Fe3CuSb12 in R-3, #148 / r²SCAN / lattice constant a: 12.92 Å / lattice constant c: 7.953 Å
Fe4CoPd2Ni in P4/mmm, #123 / PBEsol+DMFT / largest lasting moment of a d shell in the paramagnet: 2.358 μB / largest instantaneous moment of a d shell: 2.662 μB
Ta2CSi in P63/mmc, neutral Ta vacancy, 32-atom cell / PBEsol / density of states within about 0.4 eV of the Fermi level: 0.384 states/eV per atom
RhClI2, Te atom occupying an I lattice site (Te_{I}) in a sheet, 1 out of 16 / LDA (remark: doubtful: it includes the strain energy of another functional's geometry) / substitution energy: 1.32 eV